Calculations on TaUKO6 in Imma, orthorhombic with DFT (r2SCAN) yield a valence-band separation E_v1 − E_v2 of 0.00 eV.

Calculations on tin niobate in C2/c, monoclinic with DFT (r2SCAN) yield a valence-band separation E_v1 − E_v2 of 1.00 eV.